DFT results

When V3SiC2 (space group P63/mmc) is calculated with DFT-r2SCAN, the shear modulus is 134 GPa and the Young's modulus is 338 GPa.